crystal & symmetry & theory & CBM effective mass [mₑ] \\
\hline
K2Rb2SeTe & R3m & mBEEF & 0.36 \\